Calculations on Co on Hf's site in HfSiO4 in I41/amd (charge -3, spin 1, about C2v symmetry) with r²SCAN on HSE06 geometries yield a spin population summed over all Co atoms of 1.99 electrons, a spin population summed over all Hf atoms of -0.04 electrons, a spin population summed over all O atoms of 0.07 electrons and a spin population summed over all Si atoms of -0.01 electrons.